DFT results

Within PBEsol, HfAg3KSe4 [P-43m] is found to have a hole mass (harmonic mean over directions) of 0.638 m_e, a shear modulus (Hill average) of 3.25 GPa, a Young's modulus (Hill average) of 9.45 GPa, an elastic constant C11 of 52.56 GPa and an elastic constant C12 of 25.83 GPa. PdBaAs [P-6m2] was studied in PBEsol, where its formation energy equals -0.95 eV/atom. OsK2O2Br4 [I4/mmm] was studied in RS-DDH, where its calculated band gap equals 4.41 eV. Within PBEsol, LiSr2Si [Amm2] (using the Sr2CuSi cell parameters) is found to have a phonon-limited resistivity at 300 K of 100.4 μΩ cm.